Simulation summary

Task: estimate the HSE06 (relaxed in HSE06) result for a substitutional chlorine impurity (Cl_O) in amorphous InGaZnO4 (n-type limit (E_F at the CBM), chemical potentials set by ½Cl2 and ½O2, original first shell of the O site: Ga at 1.92 Å, Zn at 1.94, 1.99 and 2.06 Å) (remark: a learned potential made the glass; not checked against measurements; one site in one model).
Answer: formation energy (charge +1) 1.70 eV and formation energy (charge -1) 4.01 eV

Task: estimate the RPBE//rev-vdW-DF2 result for Ru(10-15) with adsorbed COH (remark: the same calculation in rev-vdW-DF2 missed its lab check).
Answer: formation energy (against CH4(g), H2O(g) and H2(g)) 1.68 eV

Task: estimate the rev-vdW-DF2 result for Mo(321) with adsorbed NH2 (remark: this method missed its lab check).
Answer: formation energy (against NH3(g) and H2(g)) -1.72 eV